Calculated properties

| crystal | space group | theory | bulk modulus [GPa] |
|---|---|---|---|
| Y$_{2}$OsIr$_{3}$ intermetallic | #166 | DFT (r2SCAN) | 215 |
| Rb2Sc2HfO6 | P63/mcm | DFT (r2SCAN) | 87 |
| RuSeS | #198 | DFT (r2SCAN) | 164 |
| BaNd2Sc2O7 | P42/mnm | DFT (r2SCAN) | 147 |